Within DFT-r2SCAN, a pair of substitutional manganese (replacing molybdenum) and interstitial oxygen atoms in Mo (molybdenum) (space group Im3̄m) (108-site supercell, pair separation 3.90 Å, 1 common host neighbor, O coordinated by 6 Mo) (remark: the functionals find different magnetic states; this functional magnetizes the host in some of these cells, perhaps spuriously) is found to have a Mn magnetic moment of 3.36 μB and an O magnetic moment of 0.01 μB.